Simulation summary

- Si(100)-(2×1), with one NH2 and one H on each dimer, and every NH2 on the same side of the row, band of the symmetric Mo-O stretch of O bonded to Mo (one mode per cell) at the reacting site after the step N-H* + MoO2Cl2 → N-MoO2Cl* + HCl, 1.2 nm² cell: DFT-PBEsol (remark: not checked against measurements; the product may have lower forms) infrared intensity I⊥ (per cell, field perpendicular to the surface plane) 2.1 km/mol
- α-cristobalite SiO2(101) with 4.9 single silanols per nm², band of the bend of CH bonded to two C and Hf (mixed with the C-C stretch of CH bonded to two C and Hf; the 3rd highest in wavenumber of 6 such; 2 modes per cell) at the reacting site after the step O-Hf(C5H5)(NMe2)2* → O-HfH(C5H5)(NMe2)* + MeN=CH2 (earlier: HfCp(NMe2)3 binds at O-H and loses NMe2 as HNMe2), 1.6 nm² cell: DFT-PBEsol (remark: not checked against measurements; the product may have lower forms; rough, from few k-points) in-plane IR intensity per cell (x + y) 13 km/mol